Compound; Symmetry; Method; Ziman resistivity ρe-ph at T = 77 K (r²SCAN) [μΩ-cm]; Relative temperature coefficient of the electron-phonon resistivity, d(ln ρ)/dT, at 300 K [% per K]; τ_Drude (300 K, r2SCAN) [fs]; r2SCAN plasma frequency [eV]; 300 K resistivity of 8-nm-wide square nanowires calculated with the r²SCAN functional [μΩ-cm]
LiCa2IrN2; Pmmm; DFT (r2SCAN); 0.38; 0.493; 64.4; 4.41; 2.7